Y3SiTe2 (space group C2/c); r2SCAN+rVV10; ε″ (interband, 0.5 eV): 3.4; ε″ (interband, 0.75 eV): 2.7; ε″ (interband, 1 eV): 3.6; ε″ (interband, 1.25 eV): 3.3; ε″ (interband, 1.5 eV): 7.9; ε″ (interband, 2 eV): 7.3
AuPdTaV (space group #99); r2SCAN; Au 5d orbital occupancy per atom: 9.6; EF-referenced center of mass of the occupied Au 5d partial DOS: -5.03 eV
CmPSe4 (space group #2); r2SCAN+rVV10; theoretical smallest direct gap: 1.54 eV
BiO6ScU (space group #163); r2SCAN; hole effective mass in the ab plane: 2.5 m0; c-axis hole effective mass: 0.64 m0
Hf2TaAu (space group P4/mmm); r2SCAN; Vzz(Hf): 4.10 ×10²¹ V/m²; Hf-site field-gradient asymmetry parameter: 0.00; unsigned quadrupole coupling constant (QCC) of Hf: 334 MHz; highest Hf NQR frequency: 71.6 MHz; Vzz(Ta): 28.4 ×10²¹ V/m²; Ta-site field-gradient asymmetry parameter: 0.00
ZnPdGaO4 (space group C2/m); r2SCAN; average Bader volume of Zn: 11.1 Å^3; average Bader volume of Pd: 12.0 Å^3; average Bader volume of Ga: 7.0 Å^3; average Bader volume of O: 11.7 Å^3
AsBi2Mg4Rb (space group #123); r2SCAN shifted to the HSE06 gap + SOC; ordinary-ray index of refraction at a wavelength of 589 nm: 3.56; refractive index at 589 nm for light polarized along c: 3.54
AcIPd (space group #166); r2SCAN+rVV10; average Bader volume of Pd: 25.8 Å^3; average Bader volume of Ac: 26.5 Å^3; average Bader volume of I: 51.9 Å^3
Mn2RhPt5 (space group Pbam); r2SCAN; average Bader volume of Mn: 9.6 Å^3; average Bader volume of Rh: 14.6 Å^3; average Bader volume of Pt: 16.8 Å^3
Ga3Ni4 (space group #148); r2SCAN; color coordinate L*: 74; CIELAB a* (+ red, − green): 3; CIE 1976 b* coordinate: 9; C*ab: 9
CuMg2Ta2O8 (space group C2/c); r2SCAN; saturation magnetisation μ_0M_s: 0.081 T
AgCa2Ga6Sn (space group #115), recoil-free γ-ray resonance absorption by tin-119; r2SCAN; isomer shift at Sn nuclei (CaSnO3 or SnO2 standard): 1.85 mm/s; Mössbauer quadrupole splitting of tin: 0.63 mm/s; Vzz(Sn): -7.63 ×10²¹ V/m²; Sn-site field-gradient asymmetry parameter: 0.00